## reduced-density amorphous InGaZnO4 (ρ = 5.24 g cm⁻³), O atom (bonded to 1 Ga and 3 Zn; to 1 Ga and 2 Zn without the defect; 3.77 Å from the defect) at interstitial H (charge +1; as a hydroxyl; nearest metals Ga at 2.4 Å, Zn at 2.5 Å, In at 2.9 Å, Zn at 2.9 Å and Zn at 3.0 Å)
HSE06 on r2SCAN geometries results
remark: such values missed their lab check; a learned potential made the glass; includes a lasting rearrangement of the glass
¹⁷O quadrupole coupling constant (C_Q): -4.59 MHz